DFT results

crystal	symmetry	case	method	result
monoclinic Ga2MgSe2S2	C2, #5	-	GGA-PBEsol	bulk modulus K 42 GPa
orthorhombic Sn4SbAs2	Ama2, #40	-	PET-OMat-S (machine-learned potential)	formation enthalpy 0.02 eV/atom
Ge5Si7C4	Pm	at 20 GPa	r²SCAN	V/N 13.6 A^3/atom
MnCoPtAl	F-43m	+1% biaxial strain in the (110) plane	GGA-PBEsol	orbital part of the moment on the most strongly magnetic element 0.028 μB; E_strained − E_unstrained 2.816 meV atom⁻¹; average in-plane stress (tensile positive) 3.516 GPa